Simulation summary

We ran HISS on Ag2CdSnS3Se (space group Cm) and found that its calculated energy gap is 1.68 eV. When FrRbK2OI2 (space group I4mm) is calculated with GGA-PBEsol (remark: without LO-TO splitting), the ω_max(Γ) is 263 cm⁻¹.